Computed values

| formula | space group | functional | electric field gradient Vzz at Ca [×10²¹ V/m²] | Ca quadrupolar asymmetry parameter ηQ | Ca NQCC (absolute value) [MHz] | highest Ca NQR frequency [MHz] | electric field gradient Vzz at Cu [×10²¹ V/m²] | Cu quadrupolar asymmetry parameter ηQ |
|---|---|---|---|---|---|---|---|---|
| CaCuP₂O₇ | P1̄ | r²SCAN+U | 2.63 | 0.79 | 2.59 | 0.519 | -18.0 | 0.11 |